single N-for-O substitution in an amorphous oxide with cation composition In:Ga:Zn = 4:1:1, O site originally coordinated by Ga (1.82 Å) and two In (2.11 and 2.17 Å) by DFT (r2SCAN) (remark: a learned potential made the glass; not checked against measurements, and a related check on crystals missed; one site in one model) → reaction energy ΔE for V_O (charge 0) + ½N2 → filled site (charge -1) with E_F at the conduction band minimum (negative if favourable) 0.87 eV, reaction energy ΔE for V_O (charge +2) + ½N2 → filled site (charge -1) with E_F at the conduction band minimum (negative if favourable) 2.15 eV
reaction SiH3I* → SiH2I* + H* on Si-terminated ZrSi2(021) (axes c < a < b) by harmonic transition-state theory on RPBE//rev-vdW-DF2 → log10 k_fwd (s⁻¹) at 200 °C 9.5, log10 k_fwd (s⁻¹) at 300 °C 10.1, log10 k_fwd (s⁻¹) at 400 °C 10.6, log10 k_b (s⁻¹ per site, unit coverages) at 300 °C 0.6, log10 of the fraction of gas-phase collisions with the surface that lead to reaction at 300 °C -7.3